| Crystal | Symmetry | System | Theory | Remark | Te Bader charge q (ground state) [e] | Shift in the QTAIM atomic charge of Te from its value in the defect-free crystal [e] |
|---|---|---|---|---|---|---|
| zinc-blende CdTe | F-43m | vacancy of Te next to interstitial H, charge -1, atom: Te with 4 Cd at 2.82 to 3.25 Å, 4.3 Å from the defect | DFT (r2SCAN) | the vacancy's electrons may be shared out unevenly | -0.60 | 0.00 |